First-principles data

DFT-r2SCAN predicts that N_i diffusion in vanadium disilicide (VSi2) (space group No. 180) (N adjacent to 3 Si and 2 V at the highest saddle for diffusion parallel to the (001) plane) has a shortest nitrogen-silicon distance of 1.75 Å, a shortest nitrogen-vanadium distance of 1.87 Å, a N offset from the nearest ideal Si position of 1.49 Å and a jump length of N of 1.51 Å.